DFT results

We ran revTPSS on ordered Cd0.5Mg0.5S0.5Se0.5 in P3m1 (+0.75% biaxial strain in the (0001) plane) and found that its strain energy per atom is 0.691 meV/atom and its mean in-plane stress σ∥ (positive = tensile) is 0.607 GPa.
We ran PET-OMAD-S (machine-learned potential) on Ga3P2As in P-4m2 (+0.75% uniaxial strain along [100]) and found that its strain energy per atom is 0.430 meV/atom and its uniaxial stress (tension positive) is 0.845 GPa.
We ran PBEsol on Al2CoRu in I4/mmm (+2% uniaxial strain along [100]) and found that its strain energy per atom is 4.543 meV/atom and its uniaxial stress (tension positive) is 6.027 GPa.
When ordered Hf0.5Zr0.25Ti0.25O2 in P-4m2 (+2.4% biaxial strain in the (001) plane) is calculated with PET-OMAD-S (machine-learned potential), the strain energy per atom is 12.93 meV/atom and the mean in-plane stress σ∥ (positive = tensile) is 6.472 GPa.
When ordered MoS0.5Se1.5 in P3m1 (-0.75% biaxial strain in the (0001) plane) is calculated with PBE+D3(BJ), the strain energy per atom is 1.589 meV/atom and the mean in-plane stress σ∥ (positive = tensile) is -1.730 GPa.
When ordered Sn0.5Si0.5O2 in P2 (+0.75% uniaxial strain along [010]) is calculated with PBEsol, the strain energy per atom is -0.029 meV/atom and the uniaxial stress (tension positive) is 0.231 GPa.
When PbHgBa in C2/m (+4.5% biaxial strain in the (001) plane) is calculated with r2SCAN, the strain energy per atom is 25.18 meV/atom and the mean in-plane stress σ∥ (positive = tensile) is 2.524 GPa.
When hexagonal MgCsCl3 in P63/mmc (-3.6% biaxial strain in the (0001) plane) is calculated with SevenNet-l3i5 (machine-learned potential), the strain energy per atom is 9.256 meV/atom and the mean in-plane stress σ∥ (positive = tensile) is -1.517 GPa.
We ran PET-MAD-S 1.6+D3(BJ) (machine-learned potential) on ordered SnS1.75Se0.25 in P3m1 (-1.2% biaxial strain in the (0001) plane) and found that its strain energy per atom is 3.435 meV/atom and its mean in-plane stress σ∥ (positive = tensile) is -2.006 GPa.
We ran PET-MAD-S 1.6 (machine-learned potential) on vacancy-ordered double perovskite PtCs2Cl6 (+1% uniaxial strain along [111]) and found that its strain energy per atom is 0.177 meV/atom and its uniaxial stress (tension positive) is 0.189 GPa.
When B1 AgF (+0.5% biaxial strain in the (110) plane) is calculated with MACE-MPA-0 (machine-learned potential), the strain energy per atom is 0.000 meV/atom and the mean in-plane stress σ∥ (positive = tensile) is 0.001 GPa.
We ran r2SCAN on Ag2CuAl9 in P4/mmm (+2.4% biaxial strain in the (001) plane, other dimensions held) (remark: doubtful) and found that its strain energy per atom is 12.56 meV/atom.